First-principles data

At the r2SCAN's bands fitted to HSE06's (with spin-orbit coupling) level, In2Te2Se in Cc shows an E_CBM − E_VBM of the bands used (HSE06+SOC) of 1.49 eV.

At the r2SCAN's bands fitted to HSE06's (with spin-orbit coupling) level, AgInSe3Zn in Cm shows an E_CBM − E_VBM of the bands used (HSE06+SOC) of 0.90 eV.

According to r2SCAN's bands fitted to HSE06's (with spin-orbit coupling), LaN3V in P2_1/c (temperature: 900, bands: hse06, carriers: electrons, doping: 19) has an E_CBM − E_VBM of the bands used (HSE06+SOC) of 1.59 eV.

According to r2SCAN's bands fitted to HSE06's (with spin-orbit coupling), BiSb3Te6 in R3m has an E_CBM − E_VBM of the bands used (HSE06+SOC) of 0.12 eV.

At the r2SCAN's bands fitted to HSE06's (with spin-orbit coupling) level, GeMg2P4Si in I-4 shows an E_CBM − E_VBM of the bands used (HSE06+SOC) of 2.09 eV.

According to r2SCAN's bands fitted to HSE06's (with spin-orbit coupling), cesium tin(IV) bromide in Fm-3m has an E_CBM − E_VBM of the bands used (HSE06+SOC) of 2.60 eV.

At the r2SCAN's bands fitted to HSE06's (with spin-orbit coupling) level, Ba3In2P4 in C2/c shows an E_CBM − E_VBM of the bands used (HSE06+SOC) of 1.82 eV.

According to r2SCAN's bands fitted to HSE06's (with spin-orbit coupling), Cu2Ga2TeSe3 in C2 has an E_CBM − E_VBM of the bands used (HSE06+SOC) of 1.25 eV.